[r2SCAN meta-GGA] Mg5TiAl2 (C222): mean Mg–neighbor distance (12 nearest neighbors) = 3.041 angstrom